DFT results

At the r2SCAN meta-GGA level, hcp Y (remark: without LO-TO splitting) shows a highest Γ-point phonon frequency of 159 1/cm.
In the lab, Te (P3121) shows a band gap of 0.33 eV (0 K). According to HSE06 hybrid DFT, Te (space group P3$_{1}$21, trigonal) has a calculated E$_{g}$^dir of 0.578 eV.
At the PET-OMat-S (machine-learned potential) level, MgPb$_{2}$SSe$_{2}$ (space group P$\bar{3}$m1, trigonal) shows a C$_{44}$ of 35.74 GPa, an isotropic Poisson ratio (VRH) of 0.284, an isotropic aggregate V$_{P}$ of 3.582 km s⁻¹, a speed of sound (shear waves, polycrystal) of 1.968 km s⁻¹ and a Debye temperature (elastic) of 220.7 K.
At the WC level, Ag$_{2}$AlCo (space group P4/mmm, tetragonal) (P = 4 GPa) shows a ⟨v$_{F}$⟩ of 3.174 10⁵ m/s.